Calculated properties

formula, case, theory, remark, result
"indium gallium oxide (amorphous, 1 In per 5 Ga)", "O atom (bonded to 1 In and 2 Ga; 3.88 Å from the defect) at interstitial H (charge +1; as a hydroxyl; nearest metals Ga at 2.4 Å, Ga at 2.5 Å, In at 2.5 Å, Ga at 2.7 Å and Ga at 3.3 Å)", LAK on r2SCAN geometries, such values missed their lab check; a learned potential made the glass, ¹⁷O quadrupole coupling constant (C_Q) 4.03 MHz
a-In–Ga–Zn–O with cation ratio In:Ga:Zn = 1:4:1, "O atom (bonded to 3 Ga; 2.89 Å from the defect) at an O vacancy (charge +2; the missing O was bonded to 2 Ga and 1 Zn; nearest metals Ga at 2.2 Å, Zn at 2.5 Å, Ga at 2.9 Å, Ga at 3.0 Å and Ga at 3.2 Å)", DFT-r2SCAN, such values missed their lab check; a learned potential made the glass; includes a lasting rearrangement of the glass, ¹⁷O quadrupole coupling constant (C_Q) 5.84 MHz; asymmetry parameter η of the electric field gradient tensor 0.36
a-In–Ga–Zn–O with cation ratio In:Ga:Zn = 3:2:1, "O atom (bonded to 1 Ga and 2 Zn; 3.81 Å from the defect) at an O vacancy holding one H (charge -1; as H on metal; the missing O was bonded to 2 In and 1 Ga; nearest metals Ga at 1.7 Å, In at 1.8 Å, In at 2.2 Å, Ga at 3.1 Å and Ga at 3.4 Å)", DFT-r2SCAN, "such values missed their lab check; a learned potential made the glass; it may ionize in a larger cell; metals trap two of the electrons, and in HSE06 such forms are almost never as stable as charge +1", ¹⁷O quadrupole coupling constant (C_Q) 5.17 MHz; asymmetry parameter η of the electric field gradient tensor 0.51
"indium zinc oxide (amorphous, 1 In per 1 Zn)", "O atom (bonded to 3 In and 1 Zn; 2.92 Å from the defect) at an O vacancy holding one H (charge +1; as H on metal; the missing O was bonded to 2 In and 2 Zn; nearest metals Zn at 1.9 Å, In at 2.1 Å, Zn at 2.6 Å, In at 3.0 Å and In at 3.6 Å)", HSE06 on r2SCAN geometries, such values missed their lab check; a learned potential made the glass, ¹⁷O quadrupole coupling constant (C_Q) -3.66 MHz
a-In–Ga–Zn–O with cation ratio In:Ga:Zn = 2:3:1, "O atom (bonded to 1 In, 1 Ga and 1 Zn; to 1 In, 1 Ga and 2 Zn without the defect; 2.30 Å from the defect) at an O vacancy (charge +2; the missing O was bonded to 2 In and 1 Ga; nearest metals In at 2.1 Å, In at 2.4 Å, Ga at 2.8 Å, Ga at 3.1 Å and Zn at 3.3 Å)", DFT-r2SCAN, such values missed their lab check; a learned potential made the glass; includes a lasting rearrangement of the glass, ¹⁷O quadrupole coupling constant (C_Q) 4.55 MHz; asymmetry parameter η of the electric field gradient tensor 0.52
"gallium zinc oxide (amorphous, 2 Ga per 1 Zn)", "O atom (bonded to 2 Ga and 2 Zn at 1.91 to 2.08 Å), defect-free, melt-quenched sample 5", HSE06 on r2SCAN geometries, "such values missed their lab check; a learned potential made the glass; the sign means little, as η is near 1", ¹⁷O quadrupole coupling constant (C_Q) 2.01 MHz
"gallium zinc oxide (amorphous, 1 Ga per 2 Zn)", "O atom (bonded to 2 Ga and 2 Zn; 2.74 Å from the defect) at an O vacancy (charge 0; the missing O was bonded to 1 Ga and 3 Zn; nearest metals Ga at 1.4 Å, Zn at 1.6 Å, Zn at 2.2 Å, Zn at 2.3 Å and Zn at 3.2 Å)", LAK on r2SCAN geometries, such values missed their lab check; a learned potential made the glass, ¹⁷O quadrupole coupling constant (C_Q) -3.28 MHz
a-In–Ga–Zn–O with cation ratio In:Ga:Zn = 1:3:6, "O atom (bonded to 2 Ga and 1 Zn; 3.02 Å from the defect) at an O vacancy holding one H (charge +1; as H on metal; the missing O was bonded to 4 Zn; nearest metals Zn at 2.0 Å, Zn at 2.0 Å, Zn at 2.9 Å, Zn at 2.9 Å and Zn at 3.3 Å)", DFT-r2SCAN, "such values missed their lab check; a learned potential made the glass; the sign means little, as η is near 1", ¹⁷O quadrupole coupling constant (C_Q) 5.11 MHz; asymmetry parameter η of the electric field gradient tensor 0.97
amorphous Ga-Zn oxide (Ga:Zn = 5:1), "O atom (bonded to 3 Ga; to 2 Ga without the defect; 3.70 Å from the defect) at interstitial H (charge -1; as H on metal; nearest metals Ga at 1.7 Å, Ga at 1.9 Å, Ga at 2.7 Å, Ga at 3.3 Å and Ga at 3.4 Å)", HSE06 on r2SCAN geometries, such values missed their lab check; a learned potential made the glass; usually not the lowest form at this charge, ¹⁷O quadrupole coupling constant (C_Q) 6.55 MHz
"gallium zinc oxide (amorphous, 1 Ga per 1 Zn)", "O atom (bonded to 1 Ga and 2 Zn; 3.76 Å from the defect) at interstitial H (charge +1; as a hydroxyl; nearest metals Ga at 2.4 Å, Zn at 2.5 Å, Ga at 2.6 Å, Zn at 3.1 Å and Zn at 3.1 Å)", LAK on r2SCAN geometries, such values missed their lab check; a learned potential made the glass; includes a lasting rearrangement of the glass, ¹⁷O quadrupole coupling constant (C_Q) 4.66 MHz
a-In–Ga–Zn–O with cation ratio In:Ga:Zn = 10:1:1, "O atom (bonded to 4 In; 3.53 Å from the defect) at interstitial H (charge +1; as a hydroxyl; nearest metals In at 2.6 Å, Ga at 2.7 Å, In at 2.7 Å, In at 3.3 Å and In at 3.4 Å)", HSE06 on r2SCAN geometries, such values missed their lab check; a learned potential made the glass; includes a lasting rearrangement of the glass, ¹⁷O quadrupole coupling constant (C_Q) -2.82 MHz
amorphous In-Ga-Zn oxide (In:Ga:Zn = 1:2:1), "O atom (bonded to 1 In, 1 Ga and 1 Zn; 3.06 Å from the defect) at an O vacancy holding one H (charge +1; as H on metal; the missing O was bonded to 2 In and 1 Ga; nearest metals Ga at 1.9 Å, In at 2.3 Å, In at 2.3 Å, Zn at 3.0 Å and In at 3.7 Å)", HSE06 on r2SCAN geometries, such values missed their lab check; a learned potential made the glass, ¹⁷O quadrupole coupling constant (C_Q) 5.41 MHz
"indium gallium oxide (amorphous, 1 In per 2 Ga)", "O atom (bonded to 1 In and 2 Ga; 3.71 Å from the defect) at an O vacancy (charge +2; the missing O was bonded to 1 In and 2 Ga; nearest metals Ga at 2.0 Å, Ga at 2.1 Å, In at 2.2 Å, Ga at 3.3 Å and Ga at 3.5 Å)", HSE06 on r2SCAN geometries, such values missed their lab check; a learned potential made the glass, ¹⁷O quadrupole coupling constant (C_Q) 5.59 MHz
"indium zinc oxide (amorphous, 2 In per 1 Zn)", "O atom (bonded to 2 In and 2 Zn; 3.53 Å from the defect) at interstitial H (charge +1; as a hydroxyl; nearest metals In at 2.6 Å, In at 2.6 Å, In at 2.7 Å, Zn at 2.8 Å and Zn at 2.9 Å)", HSE06 on r2SCAN geometries, such values missed their lab check; a learned potential made the glass, ¹⁷O quadrupole coupling constant (C_Q) -2.70 MHz
"gallium zinc oxide (amorphous, 1 Ga per 5 Zn)", "O atom (bonded to 2 Ga and 1 Zn; 2.51 Å from the defect) at an O vacancy holding one H (charge -1; as H on metal; the missing O was bonded to 1 Ga and 3 Zn; nearest metals Ga at 1.6 Å, Zn at 1.8 Å, Zn at 2.1 Å, Zn at 2.7 Å and Ga at 3.2 Å)", LAK on r2SCAN geometries, "such values missed their lab check; a learned potential made the glass; metals trap two of the electrons, and in HSE06 such forms are almost never as stable as charge +1", ¹⁷O quadrupole coupling constant (C_Q) 4.69 MHz
"indium gallium oxide (amorphous, 3 In per 1 Ga)", "O atom (bonded to 4 In; 3.80 Å from the defect) at interstitial H (charge -1; as a hydroxyl; nearest metals In at 2.6 Å, In at 2.6 Å, In at 2.7 Å, In at 2.7 Å and In at 3.1 Å)", LAK on r2SCAN geometries, "such values missed their lab check; a learned potential made the glass; metals trap two of the electrons, and in HSE06 such forms are almost never as stable as charge +1; includes a lasting rearrangement of the glass", ¹⁷O quadrupole coupling constant (C_Q) -1.61 MHz
"indium gallium oxide (amorphous, 1 In per 1 Ga)", "O atom (neighbours Ga at 1.91 Å (which has 5 O), Ga at 1.93 Å (5 O), In at 2.31 Å (5 O), In at 2.50 Å (6 O); 2.71 Å from the defect) at interstitial H (charge -1; as H on metal; nearest metals In at 1.8 Å, In at 2.1 Å, Ga at 2.7 Å, In at 3.2 Å and Ga at 3.4 Å)", DFT-r2SCAN, such values missed their lab check; a learned potential made the glass; usually not the lowest form at this charge; includes a lasting rearrangement of the glass, ¹⁷O quadrupole coupling constant (C_Q) -3.65 MHz; asymmetry parameter η of the electric field gradient tensor 0.35
a-In–Ga–Zn–O with cation ratio In:Ga:Zn = 1:1:4, "O atom (bonded to 1 Ga and 2 Zn; 2.89 Å from the defect) (the lower in coupling of 2 such) at interstitial H (charge -1; as H on metal; nearest metals Zn at 1.6 Å, Ga at 2.2 Å, Ga at 2.6 Å, Ga at 3.0 Å and Zn at 3.1 Å)", HSE06 on r2SCAN geometries, such values missed their lab check; a learned potential made the glass; usually not the lowest form at this charge; includes a lasting rearrangement of the glass, ¹⁷O quadrupole coupling constant (C_Q) 4.80 MHz
amorphous In-Ga-Zn oxide (In:Ga:Zn = 2:1:3), "O atom (bonded to 2 In, 1 Ga and 1 Zn; 2.77 Å from the defect) at an O vacancy holding one H (charge -1; as H on metal; the missing O was bonded to 2 In and 1 Ga; nearest metals In at 1.9 Å, Ga at 1.9 Å, In at 2.4 Å, Zn at 2.6 Å and Zn at 3.3 Å)", DFT-r2SCAN, "such values missed their lab check; a learned potential made the glass; it may ionize in a larger cell; metals trap two of the electrons, and in HSE06 such forms are almost never as stable as charge +1", ¹⁷O quadrupole coupling constant (C_Q) -2.57 MHz; asymmetry parameter η of the electric field gradient tensor 0.85
"indium zinc oxide (amorphous, 1 In per 2 Zn)", "O atom (bonded to 1 In and 3 Zn; 3.24 Å from the defect) at an O vacancy with one H 3.9 Å away (charge -1; as H on metal; the missing O was bonded to 1 In and 3 Zn; the metals nearest to the vacant site are In at 1.7 Å, Zn at 1.8 Å, In at 2.4 Å, In at 2.5 Å and Zn at 3.2 Å)", LAK on r2SCAN geometries, "such values missed their lab check; a learned potential made the glass; it may ionize in a larger cell; metals trap two of the electrons, and in HSE06 such forms are almost never as stable as charge +1; includes a lasting rearrangement of the glass", ¹⁷O quadrupole coupling constant (C_Q) -3.28 MHz
a-In–Ga–Zn–O with cation ratio In:Ga:Zn = 4:1:1, "O atom (bonded to 3 In; to 3 In and 1 Zn without the defect; 2.28 Å from the defect) at an O vacancy (charge +2; the missing O was bonded to 3 In; nearest metals In at 2.3 Å, In at 2.4 Å, In at 2.8 Å, In at 3.6 Å and In at 3.6 Å)", DFT-r2SCAN, such values missed their lab check; a learned potential made the glass; includes a lasting rearrangement of the glass, ¹⁷O quadrupole coupling constant (C_Q) 4.45 MHz; asymmetry parameter η of the electric field gradient tensor 0.76
a-In–Ga–Zn–O with cation ratio In:Ga:Zn = 3:1:1, "O atom (neighbours In at 2.08 Å (which has 5 O), In at 2.22 Å (6 O), In at 2.44 Å (5 O), In at 2.52 Å (5 O); 3.9 Å from the defect) at an O vacancy holding two H (charge 0; as two H on metals; the missing O was bonded to 3 In and 1 Zn; nearest metals In at 2.1 Å, In at 2.1 Å, Zn at 2.3 Å, In at 2.5 Å and Zn at 2.9 Å)", DFT-r2SCAN, such values missed their lab check; a learned potential made the glass, ¹⁷O quadrupole coupling constant (C_Q) -3.44 MHz; asymmetry parameter η of the electric field gradient tensor 0.51
amorphous Ga2O3, "O atom (bonded to 3 Ga; 2.68 Å from the defect) at an O vacancy holding two H (charge +2; as one H on metal and a hydroxyl; the missing O was bonded to 3 Ga; nearest metals Ga at 1.9 Å, Ga at 2.3 Å, Ga at 2.5 Å, Ga at 2.7 Å and Ga at 2.9 Å)", LAK on r2SCAN geometries, such values missed their lab check; a learned potential made the glass, ¹⁷O quadrupole coupling constant (C_Q) 5.09 MHz
a-InGaZnO4, "O atom (neighbours Zn at 1.89 Å (which has 4 O), Zn at 1.94 Å (3 O), In at 2.05 Å (4 O), Zn at 2.33 Å (5 O); 3.89 Å from the defect) at an O vacancy with one H 2.7 Å away (charge -1; as H on metal; the missing O was bonded to 1 In and 3 Zn; the metals nearest to the vacant site are In at 1.4 Å, Zn at 2.2 Å, Zn at 2.4 Å, Zn at 3.0 Å and In at 3.2 Å)", LAK on r2SCAN geometries, "such values missed their lab check; a learned potential made the glass; metals trap two of the electrons, and in HSE06 such forms are almost never as stable as charge +1; includes a lasting rearrangement of the glass", ¹⁷O quadrupole coupling constant (C_Q) 3.81 MHz; asymmetry parameter η of the electric field gradient tensor 0.77
"indium zinc oxide (amorphous, 5 In per 1 Zn)", "O atom (bonded to 3 In and 1 Zn at 2.13 to 2.27 Å), defect-free, melt-quenched sample 5", DFT-r2SCAN, such values missed their lab check; a learned potential made the glass, ¹⁷O quadrupole coupling constant (C_Q) -2.84 MHz; asymmetry parameter η of the electric field gradient tensor 0.38